DFT results

formula & symmetry & case & theory & remark & result \\
\hline
Ga7 P2 Sb5 & No. 8 & Vac_Ga[0] (site 7 of 7), supercell size: 42 atoms, reference: pure elements & r2SCAN+SOC & doubtful: it includes the strain energy of another functional's geometry & defect formation energy 3.3 eV \\
Fe4 Ni1 & - & slab cut parallel to the (10-11) plane, approx. thickness: 8 Å, orientation: {733} (parent cubic basis), substitution: Cu for outermost Fe & r2SCAN & - & work function 4.3 eV \\
Al1 N1 Ti1 & No. 119 & - & HSE06 & - & theoretical band gap 0.0 eV \\
Fe3Pt4Ni2 & C2/m & (100) surface, 15.7 Å film & EAM (force field) & - & surface energy 2.6 J/m² \\
B2 Rh5 Sc2 Zn1 & No. 127 & - & PBEsol & - & density of states within about 0.4 eV of the Fermi level 0.368 states/eV per atom \\
Al3 In2 N8 Sc3 & No. 160 & Cd_In (site 2 of 2), 25% Cd doping & vdW-DF & doubtful & theoretical widest gap near the Fermi level 0.338 eV \\
Ni3 Ta1 & No. 194 & Nb_Ta, sublattice concentration 1/6 & PBEsol & - & density of states within about 0.4 eV of the Fermi level 0.533 states/eV per atom \\
Ra2Sn & Fm-3m & (111) surface, 9.8 Å film & r2SCAN & - & electron affinity 1.9 eV \\